DFT results

VMoSi2C4 [P3m1], in the WMoSi2C4 lattice / PBEsol / mean nearest-neighbour distance: 1.920 Å / mean distance d_avg of the 4 nearest atoms from the V site: 1.952 Å
MgPt2Al [I4/mmm], in the MgPt2In lattice / r²SCAN / mean nearest-neighbour distance: 2.815 Å / mean distance d_avg of the 12 nearest atoms from the Al site: 2.863 Å
TiTaPd2Si2 [Amm2], in the TiTaNi2Si2 lattice / r²SCAN / mean nearest-neighbour distance: 2.510 Å / average distance from the Pd site to its first coordination shell: 2.617 Å
MgGaAlO4 [Imma], on the lattice of MgInAlO4 / HSE06 / mean nearest-neighbour distance: 2.002 Å / mean distance d_avg of the 6 nearest atoms from the Ga site: 2.050 Å
HfTiIr2Ag2Ga2 [P-4m2], in the HfTiIr2Cu2Ga2 lattice / r²SCAN / mean nearest-neighbour distance: 2.644 Å / mean distance d_avg of the 13 nearest atoms from the Ag site: 2.811 Å
2H delafossite CuAlO2, -3.6% biaxial (11-20) strain at constant perpendicular cell length / r²SCAN / mean nearest-neighbour distance: 1.805 Å / minimum distance from O to its nearest neighbors: 1.793 Å / longest O–X distance (X = first-shell neighbor): 1.872 Å
K2ThGeSeS3 [Pm], in the K2ThSnSeS3 lattice / r²SCAN / mean nearest-neighbour distance: 2.828 Å / mean distance d_avg of the 6 nearest atoms from the Ge site: 2.923 Å
Zr3Au2Cd [P4/mmm], on the lattice of Zr3Au2In / r²SCAN / mean nearest-neighbour distance: 3.001 Å / mean distance d_avg of the 12 nearest atoms from the Cd site: 3.135 Å
Ag2CuGaF6 [C2/m] / r²SCAN (remark: doubtful: two programs disagree under PBEsol) / mean nearest-neighbour distance: 1.940 Å / mean distance d_avg of the 2 nearest atoms from the Cu site: 1.820 Å
Zn2GeSiSb3P [P1], in the Zn2GeSiSb3As lattice / HSE06 / mean nearest-neighbour distance: 2.460 Å / mean distance d_avg of the 4 nearest atoms from the P site: 2.390 Å
BaAu3Ga [I4mm], on the lattice of BaAu3Si / r²SCAN / mean nearest-neighbour distance: 2.706 Å / mean distance d_avg of the 5 nearest atoms from the Ga site: 2.548 Å
Lu3ScB8 [P6/mmm], +2% biaxial (11-20) strain at constant perpendicular cell length / r²SCAN / mean nearest-neighbour distance: 2.109 Å / minimum distance from B to its nearest neighbors: 1.836 Å / longest B–X distance (X = first-shell neighbor): 1.926 Å
Ti2Rh2AsP [P-4m2], in the Zr2Rh2AsP lattice / r²SCAN / mean nearest-neighbour distance: 2.597 Å / mean distance d_avg of the 4 nearest atoms from the Ti site: 2.605 Å
CsRbMg3SiAs4 [P2], shear strain of +1.5% between the [010] and [100] directions / r²SCAN / mean nearest-neighbour distance: 2.753 Å / minimum distance from Mg to its nearest neighbors: 2.606 Å / longest Mg–X distance (X = first-shell neighbor): 3.061 Å
SrRu2O6 [P-31m], -4.5% biaxial (0001) strain at constant perpendicular cell length / r²SCAN / mean nearest-neighbour distance: 1.956 Å / minimum distance from O to its nearest neighbors: 1.899 Å / longest O–X distance (X = first-shell neighbor): 1.899 Å
ordered Sn0.125Ge0.125Si0.75 [Pm], shear strain of +0.75% between the [100] and [001] directions / r²SCAN / mean nearest-neighbour distance: 2.385 Å / minimum distance from Ge to its nearest neighbors: 2.416 Å / longest Ge–X distance (X = first-shell neighbor): 2.613 Å
HfWS2Se2 [C2/m], in the HfTiS2Se2 lattice / r²SCAN+rVV10 / mean nearest-neighbour distance: 2.512 Å / mean distance d_avg of the 6 nearest atoms from the W site: 2.539 Å
ordered NdP0.5Sb0.5 [P4/mmm], in the La2PSb lattice / PBEsol / mean nearest-neighbour distance: 3.115 Å / mean distance d_avg of the 6 nearest atoms from the Nd site: 3.117 Å
Pb3MgS2Se2 [R-3m], in the Pb3CdS2Se2 lattice / HSE06 / mean nearest-neighbour distance: 2.939 Å / mean distance d_avg of the 6 nearest atoms from the Mg site: 2.772 Å
KTlPb2Br6 [R3], in the KTlSn2Br6 lattice / HSE06 / mean nearest-neighbour distance: 3.072 Å / mean distance d_avg of the 6 nearest atoms from the Pb site: 3.070 Å
In4B2As3Sb3 [P3m1] / r²SCAN / mean nearest-neighbour distance: 2.472 Å / lattice constant a: 4.198 Å / unit cell dimension c: 21.02 Å / mean distance d_avg of the 4 nearest atoms from the In site: 2.704 Å
CsAgF5 [C2/m], in the FrAgF5 lattice / r²SCAN / mean nearest-neighbour distance: 2.131 Å / mean distance d_avg of the 14 nearest atoms from the Cs site: 3.336 Å
CdHg2Zn2Te5 [R3m], in the MgHg2Zn2Te5 lattice / r²SCAN / mean nearest-neighbour distance: 2.720 Å / mean distance d_avg of the 4 nearest atoms from the Cd site: 2.802 Å
TcAgF6 [R-3] / PBEsol (remark: doubtful) / mean nearest-neighbour distance: 1.943 Å / lattice constant a: 5.272 Å / mean distance d_avg of the 6 nearest atoms from the Tc site: 1.884 Å
ScMoN3 [Ama2], +4.5% biaxial strain in the (100) plane, other dimensions held / HSE06 / mean nearest-neighbour distance: 1.907 Å / minimum distance from N to its nearest neighbors: 1.766 Å / longest N–X distance (X = first-shell neighbor): 1.950 Å
Nb4Ta3Mo2 [P-3m1], on the lattice of Nb4W3Mo2 / r²SCAN / mean nearest-neighbour distance: 2.772 Å / average distance from the Ta site to its first coordination shell: 2.930 Å
AgAlS2 [P-4m2], on the lattice of AgAlSe2 / r²SCAN / mean nearest-neighbour distance: 2.447 Å / mean distance d_avg of the 4 nearest atoms from the S site: 2.536 Å
Sr2AlNbO6 [Fm-3m], +1% biaxial (110) strain at constant perpendicular cell length / r²SCAN / mean nearest-neighbour distance: 2.099 Å / minimum distance from Nb to its nearest neighbors: 1.990 Å / longest Nb–X distance (X = first-shell neighbor): 1.995 Å
hcp Ag [P63/mmc], shear strain of +0.75% between the [11-20] and [0001] directions / r²SCAN / mean nearest-neighbour distance: 2.886 Å / minimum distance from Ag to its nearest neighbors: 2.886 Å / longest Ag–X distance (X = first-shell neighbor): 2.929 Å
Au3BiSe4 [C2/m], in the Ag3BiSe4 lattice / PBEsol / mean nearest-neighbour distance: 2.627 Å / average distance from the Au site to its first coordination shell: 2.665 Å
CsKH2I4 [I422], in the CsRbH2I4 lattice / r²SCAN / mean nearest-neighbour distance: 2.414 Å / mean distance d_avg of the 8 nearest atoms from the K site: 3.905 Å
Sc2AlN3 [P-3m1], +2.4% biaxial strain in the (0001) plane, other dimensions held / r²SCAN / mean nearest-neighbour distance: 2.201 Å / minimum distance from Al to its nearest neighbors: 2.149 Å / longest Al–X distance (X = first-shell neighbor): 2.149 Å